At the PET-OMAD-S (machine-learned potential) level, Hg2Zn3S2Se3 [R3m] shows an atomic volume of 23 Å³/atom.